{"compound": "monoclinic Sc4Se3S2", "space_group": "C2/m", "system": "(001) facet", "method": "DFT (r2SCAN)", "work function [eV]": 3.91}
{"compound": "Ir2Ga5", "space_group": "C2/c", "system": "(20-1) surface", "method": "DFT (r2SCAN)", "work function [eV]": 4.53}
{"compound": "hexagonal Rh2SnBi", "space_group": "P-6m2", "system": "(11-20) facet", "method": "DFT (r2SCAN)", "work function [eV]": 4.43}
{"compound": "hexagonal Ba2RhZn", "space_group": "P63/mmc", "system": "(0001) facet", "method": "r2SCAN+rVV10", "work function [eV]": 2.54}
{"compound": "Fe4CoAl5", "space_group": "P4/mmm", "system": "(103) surface", "method": "DFT (r2SCAN)", "work function [eV]": 4.33}
{"compound": "tetragonal Cu3Au4", "space_group": "I4/mmm", "system": "(103) facet", "method": "DFT (r2SCAN)", "work function [eV]": 4.77}
{"compound": "TiTc2Sb", "space_group": "Fm-3m", "system": "(210) surface", "method": "DFT-PBEsol", "work function [eV]": 4.22}
{"compound": "rhombohedral Nb4Ru", "space_group": "R-3m", "system": "(10-17) facet", "method": "DFT (r2SCAN)", "work function [eV]": 3.77}
{"compound": "C15 Laves phase TaV2", "system": "(210) facet", "method": "DFT (r2SCAN)", "work function [eV]": 3.77}
{"compound": "tetragonal PrCu2Ge2", "space_group": "I4/mmm", "system": "(112) facet", "method": "DFT (r2SCAN)", "work function [eV]": 4.16}
{"compound": "orthorhombic CuSbS", "space_group": "Pnma", "system": "(011) facet", "method": "r2SCAN+rVV10", "work function [eV]": 4.78}
{"compound": "rhombohedral Y2Fe3Al", "space_group": "R-3m", "system": "(10-11) facet", "method": "DFT (r2SCAN)", "work function [eV]": 2.55}
{"compound": "antiperovskite Y3SnC", "system": "(110) facet", "method": "r2SCAN+rVV10", "work function [eV]": 2.71}
{"compound": "hexagonal HfRh3Ge2", "space_group": "P63/mmc", "system": "(10-14) facet", "method": "DFT (r2SCAN)", "work function [eV]": 4.44}
{"compound": "tetragonal Ti8FeCu3", "space_group": "P4/mmm", "system": "(106) facet, NM calculation", "method": "DFT (r2SCAN)", "work function [eV]": 4.22}
{"compound": "cubic MnPtZn2", "space_group": "Fm-3m", "system": "(111) facet", "method": "DFT (r2SCAN)", "work function [eV]": 3.86}
{"compound": "monoclinic Mn5Ga6", "space_group": "C2/m", "system": "(42-1) facet", "method": "DFT (r2SCAN)", "work function [eV]": 4.40}
{"compound": "orthorhombic TiPdSi", "space_group": "Pnma", "system": "(112) facet", "method": "DFT (r2SCAN)", "work function [eV]": 4.53}
{"compound": "tetragonal PtO", "system": "(210) facet", "method": "DFT (r2SCAN)", "work function [eV]": 5.80}
{"compound": "hexagonal GdZnGa", "space_group": "P63/mmc", "system": "(10-12) facet", "method": "DFT (r2SCAN)", "work function [eV]": 3.60}
{"compound": "rhombohedral Zr2Zn3Al", "space_group": "R-3m", "system": "(21-31) facet", "method": "DFT (r2SCAN)", "work function [eV]": 3.84}
{"compound": "monoclinic YPd8Au2", "space_group": "C2/m", "system": "(51-1) facet", "method": "DFT (r2SCAN)", "work function [eV]": 4.74}
{"compound": "triclinic La3Si2O", "space_group": "P-1", "system": "(1-10) facet", "method": "r2SCAN+rVV10", "work function [eV]": 2.53}
{"compound": "FeSi-type ReSi", "system": "(100) facet", "method": "DFT (r2SCAN)", "work function [eV]": 4.63}
{"compound": "cubic ordered Ga0.25Al0.75", "space_group": "Pm-3m", "system": "(221) facet", "method": "DFT (r2SCAN)", "work function [eV]": 4.14}
{"compound": "tetragonal ordered Hf0.8Zr0.2N", "space_group": "I4/m", "system": "(001) facet", "method": "DFT-PBEsol", "work function [eV]": 2.34}
{"compound": "half-Heusler MgNiSb", "system": "(110) facet, NM calculation", "method": "DFT (r2SCAN)", "work function [eV]": 4.26}
{"compound": "tetragonal Hf3Ge2", "space_group": "P4/mbm", "system": "(211) facet", "method": "DFT-PBEsol", "work function [eV]": 3.96}
{"compound": "yuanjiangite (AuSn)", "system": "(21-30) facet", "method": "RPBE", "work function [eV]": 4.17}
{"compound": "orthorhombic Cu7Ag", "space_group": "Pmmm", "system": "(013) facet", "method": "DFT (r2SCAN)", "work function [eV]": 4.65}
{"compound": "orthorhombic YTl2", "space_group": "Cmmm", "system": "(100) facet", "method": "DFT (r2SCAN)", "work function [eV]": 3.58}
{"compound": "tetragonal Li2AgSn2", "space_group": "I41/amd", "system": "(116) facet", "method": "DFT (r2SCAN)", "work function [eV]": 4.10}